Computed values

When HfFeRbTe$_{3}$ in #2 is calculated with r2SCAN+rVV10, the computed direct band gap is 0.39 eV and the computed band gap with SOC is 0.36 eV.

When Mo$_{3}$FrO$_{8}$ in #164 is calculated with r2SCAN+U, the effective mass of electrons in the (001) plane is 1.8 m_e and the electron m* (∥ c) is 22 m_e.